Computed values

1. β-GaAlO3(100) surface (space group C2/m), d_slab = 11.8 Å: PBEsol (remark: doubtful: it includes the strain energy of another functional's geometry) surface energy σ 0.80 J m-2